DFT results

Co3Ca2O8 [C2/m] was studied in optB86b-vdW, where its density of states within about 0.4 eV of the Fermi level equals 0.535 states/eV per atom, its spin polarisation near the Fermi level equals -60.10 % and its largest spin moment on one atom equals 0.717 μB. Within HSEsol, the (10-10) surface of Ni2AuIn [P6mm] (10.2 Å film) is found to have a work function of 4.43 eV. A neutral native Ga interstitial in Ga2IrSr2 [C2/m] (30-atom supercell, referenced to the pure elements) was studied in DFT (r2SCAN), where its formation energy equals 0.71 eV. A (11-20)-oriented surface of layered RhLiO2 (6.1 Å thick film) was studied in DFT (r2SCAN), where its mean distance to the nearest neighbour equals 1.941 Å, its distance between the film's outermost nuclei equals 4.564 Å and its shortest distance between two atoms equals 1.901 Å.